Calculated properties

As measured, unstrained Ta2O5 (phase not stated) has a band gap of 3.9 eV. monoclinic Ta₂O₅ (tantala) (space group #12) (+2.4% uniaxial strain along [100], other dimensions held) was studied in DD-r2SCANH, where its calculated band gap Eg equals 5.64 eV.
Within PBEsol+DMFT, orthorhombic PtFe₃Mn₄ (space group #69) (on the lattice of Mn4Fe3Ni) is found to have a maximum long-time d-shell magnetic moment in the paramagnetic phase of 1.964 μ_B and a maximum instantaneous local moment of a d shell of 2.668 μ_B.
Within r2SCAN, rhombohedral Al₂Sc₂YN₅ (space group #160) (-2% biaxial strain in the (0001) plane) is found to have a calculated band gap Eg of 0.50 eV.
trigonal Bi₂HgAgSr₂ (space group #156) (+0.75% biaxial strain in the (0001) plane) was studied in r2SCAN, where its volume per atom equals 32.0 Å³ per atom.
tetragonal HgI (mercurous iodide) (space group #139) (at 1 GPa) was studied in r2SCAN+D3(BJ), where its hole effective mass (harmonic mean over directions) equals 0.472 m_e.
tetragonal ordered Cd₀.₅Hg₀.₅Se (space group #123) was studied in r2SCAN, where its Debye temperature from elastic constants equals 202.6 K.
Within PET-OMat-S (machine-learned potential), tetragonal PbFe₅ (space group #123) is found to have a volume per atom of 14.2 Å³ per atom.
monoclinic ZnMgSSe (space group #10) (at 3 GPa) was studied in PBEsol, where its D(E) averaged from about 0.2 eV below to about 0.2 eV above EF equals 0.169 states/eV per atom.